Q: What does r²SCAN+rVV10 give for Lu4CuTe8 (Pm, no. 6)?
A: The density is 8.14 g/cm³, the energy above competing phases is 65 meV/atom, the cohesive energy is 4.41 eV/atom and the states at Fermi level is 0.08 per eV per atom.

Task: estimate the r²SCAN+rVV10 result for TeO2 (Pmc21).
Answer: density 5.87 g/cm³, energy above competing phases 41 meV/atom and cohesive energy 3.81 eV/atom
Measurements on TeO2 (P41212) find a cohesive energy of 3.57 eV per atom (heats of formation). Measurements on TeO2 (tetragonal 422, P41212) find a density of 5990 kg/m³.

Task: estimate the r²SCAN+rVV10 result for CaGa2Br5Cl (P212121).
Answer: density 3.91 g/cm³, energy above competing phases 9 meV/atom and cohesive energy 3.29 eV/atom

Task: estimate the r²SCAN+rVV10 result for CdInBr3 (Pnma).
Answer: density 5.16 g/cm³, energy above competing phases 40 meV/atom and cohesive energy 2.57 eV/atom

Q: What does r2SCAN give for LuAuO2 (R-3m, no. 166)?
A: The density is 10.74 g/cm³, the energy above competing phases is 58 meV/atom and the cohesive energy is 5.78 eV/atom.

Task: estimate the r2SCAN result for TaVH4 (R-3m).
Answer: density 9.12 g/cm³, cohesive energy 3.86 eV/atom and states at Fermi level 0.337 per eV per atom

Task: estimate the r2SCAN result for LiCa2AgAs2 (Pmc2_1, no. 26).
Answer: density 4.53 g/cm³, energy above competing phases 1 meV/atom and cohesive energy 3.46 eV/atom

Task: estimate the r2SCAN result for PbSb (Pm-3m, no. 221).
Answer: density 9.27 g/cm³, energy above competing phases 198 meV/atom, cohesive energy 2.53 eV/atom and states at Fermi level 0.59 per eV per atom